crystal  space group  functional  remark  result
Sc6NbTe7Br7  C2  r2SCAN+D4  the magnetic order is undecided  maximum local magnetic moment 1.29 μ_B; saturation magnetization 0.04 T; energy of the lowest non-ferromagnetic order relative to the ferromagnetic state 0.0 meV per magnetic atom
MnPd4In  Cmcm  r²SCAN  -  maximum local magnetic moment 4.16 μ_B; saturation magnetization 0.00 T; unsigned degree of spin polarisation at E_F 0.00 %; energy of the lowest non-ferromagnetic order relative to the ferromagnetic state -16 meV per magnetic atom
alpha′-NaV2O5  -  r²SCAN  -  maximum local magnetic moment 0.36 μ_B; saturation magnetization 0.00 T
MnGaAl3  Imma  r²SCAN  -  maximum local magnetic moment 2.29 μ_B; saturation magnetization 0.00 T; unsigned degree of spin polarisation at E_F 0.00 %; energy of the lowest non-ferromagnetic order relative to the ferromagnetic state -52 meV per magnetic atom
Ti6CCl14  Cmce  r2SCAN+U  -  maximum local magnetic moment 0.68 μ_B; saturation magnetization 0.00 T; energy of the lowest non-ferromagnetic order relative to the ferromagnetic state -44 meV per magnetic atom
monoclinic Ti5S8 (titanium sulfide)  C2/m  r²SCAN  the magnetic order is undecided  maximum local magnetic moment 0.20 μ_B; saturation magnetization 0.00 T; unsigned degree of spin polarisation at E_F 0.00 %; energy of the lowest non-ferromagnetic order relative to the ferromagnetic state -2 meV per magnetic atom
CoPtN  P4/mmm  r²SCAN  -  maximum local magnetic moment 1.43 μ_B; saturation magnetization 0.00 T; unsigned degree of spin polarisation at E_F 0.00 %; energy of the lowest non-ferromagnetic order relative to the ferromagnetic state -32.4 meV per magnetic atom
TaS2  P-6c2  r2SCAN+rVV10  the magnetic order is undecided  maximum local magnetic moment 0.30 μ_B; saturation magnetization 0.00 T; unsigned degree of spin polarisation at E_F 0.00 %; energy of the lowest non-ferromagnetic order relative to the ferromagnetic state 0.0 meV per magnetic atom
monoclinic Gd2MgZrO6 (gadolinium magnesium zirconium oxide)  P21/c  HSE  the magnetic order is undecided  maximum local magnetic moment 6.86 μ_B; saturation magnetization 0.00 T; energy of the lowest non-ferromagnetic order relative to the ferromagnetic state -1 meV per magnetic atom
tetragonal Mg-Ru compound Mg3Ru2  P4/mbm  r²SCAN  -  maximum local magnetic moment 0.75 μ_B; saturation magnetization 0.20 T; unsigned degree of spin polarisation at E_F 10 %; energy of the lowest non-ferromagnetic order relative to the ferromagnetic state 13 meV per magnetic atom
trigonal Ni11O10 (nickel oxide)  P-3m1  r²SCAN  -  maximum local magnetic moment 1.57 μ_B; saturation magnetization 0.00 T; energy of the lowest non-ferromagnetic order relative to the ferromagnetic state -181 meV per magnetic atom
hexagonal Eu-Tl compound EuTl3  P63/mmc  r²SCAN  -  maximum local magnetic moment 6.90 μ_B; saturation magnetization 0.00 T; unsigned degree of spin polarisation at E_F 0.00 %; energy of the lowest non-ferromagnetic order relative to the ferromagnetic state -14 meV per magnetic atom
ThMn2  P6/mmm  r2SCAN+rVV10  -  maximum local magnetic moment 3.88 μ_B; saturation magnetization 1.28 T; unsigned degree of spin polarisation at E_F 15 %; energy of the lowest non-ferromagnetic order relative to the ferromagnetic state 6 meV per magnetic atom
orthorhombic Cs10Ag5MnTa4Te20  Fddd  r2SCAN+rVV10  the magnetic order is undecided  maximum local magnetic moment 3.08 μ_B; saturation magnetization 0.01 T; energy of the lowest non-ferromagnetic order relative to the ferromagnetic state 0.0 meV per magnetic atom
tetragonal Mn-Cu compound Mn3Cu  P4/nmm  r²SCAN  -  maximum local magnetic moment 3.88 μ_B; saturation magnetization 0.00 T; unsigned degree of spin polarisation at E_F 0.00 %
triclinic Sc17TaMo2TcO36  P1  r²SCAN  the magnetic order is undecided  maximum local magnetic moment 1.71 μ_B
monoclinic NiV2O6 (nickel vanadium oxide)  C2/m  r2SCAN+U  the magnetic order is undecided  maximum local magnetic moment 1.69 μ_B; saturation magnetization 0.20 T; energy of the lowest non-ferromagnetic order relative to the ferromagnetic state 0.0 meV per magnetic atom
orthorhombic LiCrSiO4  Pnma  r2SCAN+U  the magnetic order is undecided  maximum local magnetic moment 2.45 μ_B; saturation magnetization 0.00 T; energy of the lowest non-ferromagnetic order relative to the ferromagnetic state 0.0 meV per magnetic atom
monoclinic GdAg11AlAs3Se16  Pm  r2SCAN+rVV10  the magnetic order is undecided  maximum local magnetic moment 6.99 μ_B; saturation magnetization 0.10 T; energy of the lowest non-ferromagnetic order relative to the ferromagnetic state -2 meV per magnetic atom
tetragonal Mn-Pt-Cd compound Mn2Pt5Cd3  P4/mmm  r²SCAN  -  maximum local magnetic moment 4.02 μ_B; saturation magnetization 0.00 T; unsigned degree of spin polarisation at E_F 0.00 %; energy of the lowest non-ferromagnetic order relative to the ferromagnetic state -118 meV per magnetic atom
trigonal MnHf3Se7 (manganese hafnium selenide)  P-3  r2SCAN+U  -  maximum local magnetic moment 4.52 μ_B; saturation magnetization 0.00 T; energy of the lowest non-ferromagnetic order relative to the ferromagnetic state -42 meV per magnetic atom
orthorhombic ScMnFe5InSn5  Cmmm  r²SCAN  -  maximum local magnetic moment 3.34 μ_B; saturation magnetization 0.01 T; unsigned degree of spin polarisation at E_F 8 %; energy of the lowest non-ferromagnetic order relative to the ferromagnetic state -11 meV per magnetic atom
Cr5CoSi2  P-4m2  r²SCAN  -  maximum local magnetic moment 1.58 μ_B; saturation magnetization 0.00 T; unsigned degree of spin polarisation at E_F 0.00 %; energy of the lowest non-ferromagnetic order relative to the ferromagnetic state -22 meV per magnetic atom
MnHAsO4·H2O  P21  r2SCAN+U+rVV10  -  maximum local magnetic moment 4.25 μ_B; saturation magnetization 0.00 T; energy of the lowest non-ferromagnetic order relative to the ferromagnetic state -4 meV per magnetic atom
triclinic Cs4Fe5Ge7O24  P-1  r2SCAN+U  -  maximum local magnetic moment 3.80 μ_B; saturation magnetization 0.00 T; energy of the lowest non-ferromagnetic order relative to the ferromagnetic state -38 meV per magnetic atom
orthorhombic MgMnGa2N4 (magnesium manganese gallium nitride)  Pmn21  r²SCAN  the magnetic order is undecided  maximum local magnetic moment 2.47 μ_B; saturation magnetization 0.38 T; unsigned degree of spin polarisation at E_F 100 %; energy of the lowest non-ferromagnetic order relative to the ferromagnetic state -3 meV per magnetic atom
MoIn26SnP26  F-43m  r2SCANh  the magnetic order is undecided  maximum local magnetic moment 1.88 μ_B; saturation magnetization 0.02 T
double perovskite La2CuRhO6  -  r²SCAN  -  maximum local magnetic moment 0.79 μ_B; saturation magnetization 0.19 T; energy of the lowest non-ferromagnetic order relative to the ferromagnetic state 28 meV per magnetic atom
Gd4Hf3O12  R3  r²SCAN  the magnetic order is undecided  maximum local magnetic moment 6.83 μ_B; saturation magnetization 0.00 T; energy of the lowest non-ferromagnetic order relative to the ferromagnetic state -2 meV per magnetic atom
cubic Mn-Ru-Al compound MnRuAl2  Fm-3m  r²SCAN  the magnetic order is undecided  maximum local magnetic moment 3.39 μ_B; saturation magnetization 0.72 T; unsigned degree of spin polarisation at E_F 18 %; energy of the lowest non-ferromagnetic order relative to the ferromagnetic state 4 meV per magnetic atom
K4MnNb2Te8  P-1  r2SCAN+rVV10  -  maximum local magnetic moment 4.27 μ_B; saturation magnetization 0.00 T; energy of the lowest non-ferromagnetic order relative to the ferromagnetic state -2 meV per magnetic atom
orthorhombic Sr-In compound Sr5In  Cmcm  r²SCAN  -  maximum local magnetic moment 0.14 μ_B; saturation magnetization 0.04 T; unsigned degree of spin polarisation at E_F 5 %